* monoclinic CuGaSSe (Cc), -1.2% (100) biaxial strain: PBE lattice constant a 7.847 Å, lattice constant b 7.743 Å, lattice constant c 6.642 Å, density 4.894 g/cm³, mean distance to the nearest neighbour 2.340 Å, shortest distance from Se to its first shell of neighbours 2.439 Å
* monoclinic Ag2GeO2 (C2/c): PBE (remark: doubtful: it includes the strain energy of another functional's geometry) formation energy -0.51 eV/atom
* PrBi2O4Br (P4/mmm), on the lattice of PrBi2O4I: PBEsol mean distance to the nearest neighbour 2.448 Å, mean distance from the Br site to its 20 nearest neighbours 3.748 Å
* monoclinic Ba2LaNbO6 (C2/m), -3% (100) biaxial strain: PBEsol energy relative to the unstrained cell 26.31 meV/atom, mean in-plane stress, positive in tension -8.865 GPa